HSE06-D3(BJ)//r2SCAN+rVV10 predicts that the reaction GeCl4(g) → GeCl3* + Cl* (dissociative adsorption) at two neighbouring rebonded atoms at a step's foot (bare Si and bare Si) on otherwise H-passivated Si(001)-2×1 surface with rebonded SB steps (slab model with a 4.73 nm² lateral cell) (remark: not checked against measurements) has an adsorption energy before reaction (negative if bound) of -0.59 eV and a reaction energy (from the separated reactants to the product) of -3.62 eV.
ωB97M-V//r2SCAN+rVV10 predicts that the etch step (*O)3SiF + HCl(g) → (*O)2SiClF + *OH (HCl breaking the Si-O back bond) on OH-covered amorphous SiO$_{2}$ (4.1 nm⁻²) (starting geometry around one Si atom: Si-F bond of 1.58 Å, Si-O bonds of 1.60, 1.61 and 1.63 Å, in a cell of 1.45 nm²) (remark: not checked against measurements; one patch of a glass that a learned potential made; one site of one small amorphous model; the reference surface relaxed to a lower form; the surface is metastable, as it has a lower form) has an adsorption energy before reaction (negative if bound) of -0.27 eV and a reaction energy (from the separated reactants to the product) of -0.67 eV.